First-principles data

- an As dangling bond (backed by one As, one Ga and one In) near the interface of Al2O3 on As-terminated In0.5Ga0.5As(001), 1.4 Å into the In0.5Ga0.5As from interface 2, the lower As-terminated (001) face of In0.5Ga0.5As against Al2O3, total charge 0, reaction: among the atoms of As• + H2O, a step that breaks O-H and forms As-H: r2SCAN+rVV10 (remark: one path at one site in one model; the reactants have a lower arrangement; not checked against measurements) energy of the initial state relative to the neutral dangling bond alone and H2O in the gas -1.16 eV
- •Si≡Si3 defect near the HfSiO4/Si(001) interface, 0.6 Å into the Si from interface 1, the upper (001) face of Si against HfSiO4, total charge 0, reaction: Si• + H2O → Si-OH + H: r2SCAN+rVV10 (remark: one path at one site in one model; the released atom ends up bonded, not free; an end point may not be fully relaxed; the path dips below its start; the reactants have a lower arrangement; not checked against measurements) energy of the initial state relative to the neutral dangling bond alone and H2O in the gas -0.36 eV